surface obtained by adsorbing 7.7 HCl per nm² on bare a-InGaZnO4, 1.16 nm^2 surface supercell by r2SCAN+rVV10 (remark: a rebuilt layer, which a real surface needn't reach; from a provisional projection; one patch of a glass that a learned potential made) => mean ICOHP in the starting surface of the indium–oxygen back bonds that remain intact, surface In subsequently bonded to 1 added Cl -4.31 eV, bond-averaged ICOHP for intact back bonds from surface In with 1 added Cl to neighboring O, after modification -3.72 eV